First-principles data

* Li2Tl2SiS6 (space group No. 9): PBEsol frequency of the lowest Γ-point optical mode (negative values denote imaginary frequencies) 32.37 1/cm
* C6H2Br2N2O (space group P212121), at 2 GPa: PET-OMat-S+D3(BJ) (machine-learned potential) frequency of the lowest Γ-point optical mode (negative values denote imaginary frequencies) 16.33 1/cm
* Pt2Ir3Al5 (space group No. 123): MACE-MPA-0 (machine-learned potential) frequency of the lowest Γ-point optical mode (negative values denote imaginary frequencies) 38.44 1/cm
* Au2CoSn (space group No. 216): r²SCAN (remark: doubtful) frequency of the lowest Γ-point optical mode (negative values denote imaginary frequencies) 88.71 1/cm
* EuNi2In2 (space group No. 12): HSE06 frequency of the lowest Γ-point optical mode (negative values denote imaginary frequencies) 73.35 1/cm
* Mg3CdF8 (space group Cmmm), -1.5% biaxial strain in the (100) plane: PBEsol frequency of the lowest Γ-point optical mode (negative values denote imaginary frequencies) 45.15 1/cm, average ε∞ 2.164, isotropically averaged refractive index n(λ → ∞) 1.471
* Sn4PbMgSe6 (space group No. 12): MACE-MPA-0 (machine-learned potential) frequency of the lowest Γ-point optical mode (negative values denote imaginary frequencies) 35.53 1/cm
* HfZrSi2 (space group P4/mmm), +3% uniaxial strain along [100]: SevenNet-l3i5 (machine-learned potential) frequency of the lowest Γ-point optical mode (negative values denote imaginary frequencies) 78.43 1/cm
* tetragonal urea (CH4N2O), under 4 GPa: HSE06+D3 frequency of the lowest Γ-point optical mode (negative values denote imaginary frequencies) -43.85 1/cm
* Pb4H6Cl10Si4 (space group No. 2), under 3 GPa: r2SCAN+D3(BJ) frequency of the lowest Γ-point optical mode (negative values denote imaginary frequencies) 27.19 1/cm
* Mg5NbO6 (space group No. 12): PET-OMat-S (machine-learned potential) frequency of the lowest Γ-point optical mode (negative values denote imaginary frequencies) 194.8 1/cm
* Ti3Co2PtSi3 (space group No. 8): PET-OMat-S (machine-learned potential) frequency of the lowest Γ-point optical mode (negative values denote imaginary frequencies) 98.67 1/cm